Calculated properties

Compound; Case; Method; Valence band maximum below the vacuum level [eV]
TiSnS4; 2D sheet; optB88-vdW; 6.46